Computed values

Calculations on a neutral titanium interstitial (Tiᵢ) in NASICON-type CaTi₄P₆O₂₄ (35-atom cell, μi = μi(pure element)) with DFT-r2SCAN (remark: doubtful: it includes the strain energy of another functional's geometry) yield an E_form of -0.9 eV.
Calculations on hexagonal ScZnSi in P6̄m2, hexagonal with WC yield an electronic DOS in a window of about ±0.4 eV centered on the Fermi energy of 0.433 states/eV per atom.